When Na3USn2Te6 (C2/m) is calculated with r²SCAN+rVV10, the total magnetic moment per atom is 0.00 μB per atom. We ran r²SCAN+U on Tl3Cu2MgF9 (Pmm2) and found that its total magnetic moment per atom is 0.00 μB per atom. We ran r2SCAN on Zr2VAuN (zirconium vanadium gold nitride) (P4/mmm, #123) and found that its total magnetic moment per atom is 0.00 μB per atom. We ran r2SCAN on CuMo2O7 (copper molybdenum oxide) (P2/c, #13) and found that its total magnetic moment per atom is 0.00 μB per atom. We ran r²SCAN+U on V2O3(OH) (Pm, #6) and found that its total magnetic moment per atom is 0.43 μB per atom. We ran r²SCAN+U on Cr5O9 (P-1) and found that its total magnetic moment per atom is 0.86 μB per atom. When CdNiGa4O8 (cadmium nickel gallium oxide) (R3m, #160) is calculated with r²SCAN+U, the total magnetic moment per atom is 0.00 μB per atom. When kozyrevskite (Cu4O(AsO4)2) is calculated with r²SCAN+U, the total magnetic moment per atom is 0.00 μB per atom. When Fe4OF7 (Cmc2_1, #36) is calculated with r²SCAN+U, the total magnetic moment per atom is 0.08 μB per atom. When Li4Cr3Ti3Sn2O16 (Cm, #8) is calculated with r²SCAN+U, the total magnetic moment per atom is 0.07 μB per atom. We ran r2SCAN on the Pd-Pt-Cu compound PdPt4Cu (P4/mmm, #123) and found that its total magnetic moment per atom is 0.14 μB per atom. When CuMnTeO6 (P42nm) is calculated with r²SCAN+U, the total magnetic moment per atom is 0.22 μB per atom. When Co2MnSe4 (cobalt manganese selenide) (C2/m, #12) is calculated with r2SCAN, the total magnetic moment per atom is 0.71 μB per atom. We ran r²SCAN+U+rVV10 on MgCo(OH)2Cl2 (P3m1) and found that its total magnetic moment per atom is 0.38 μB per atom. We ran r²SCAN+U on Cu3NiO(PO4)2 (P2_1/c, #14) and found that its total magnetic moment per atom is 0.00 μB per atom. We ran r2SCAN on Rb3NpO4 (rubidium neptunium oxide) (P2/c, #13) and found that its total magnetic moment per atom is 0.25 μB per atom. When Pd9Cu2Te (palladium copper telluride) (P4/mmm, #123) is calculated with r2SCAN, the total magnetic moment per atom is 0.06 μB per atom. When Gd2H2I3Br (P3m1, #156) is calculated with r²SCAN+rVV10, the total magnetic moment per atom is 0.00 μB per atom. When Rb2Pt2RhS4 (rubidium platinum rhodium sulfide) (Fmmm, #69) is calculated with r²SCAN+rVV10, the total magnetic moment per atom is 0.00 μB per atom. When the Mn-Fe compound Mn5Fe2 (C2/c, #15) is calculated with r2SCAN, the total magnetic moment per atom is 0.00 μB per atom. When Cr2Fe21B6 (Fm-3m) is calculated with r2SCAN, the total magnetic moment per atom is 1.52 μB per atom. When C18H22CuN4O6 (P-1, #2) is calculated with r²SCAN+rVV10, the total magnetic moment per atom is 0.02 μB per atom. We ran r2SCAN on Ru6ZnGa5 (Cmmm) and found that its total magnetic moment per atom is 0.20 μB per atom. When Ce2RhSi3 (P6/mmm) is calculated with r2SCAN, the total magnetic moment per atom is 0.29 μB per atom.